* monoclinic ZrO2 (P21/c), Ca on Zr's site next to Ta on Zr's site, charge -2, spin 1/2, about C1 symmetry, nucleus: Zr with 7 O at 2.06 to 2.27 Å, 3.43 Å from the atom with the most spin: DD-PBE0 on HSE06 geometries (remark: hardly checked against measurements for such a metal; the isotropic part lacks core polarization) ⁹¹Zr dipolar hyperfine term T (A∥ = a$_{iso}$ + 2T) 0.52 MHz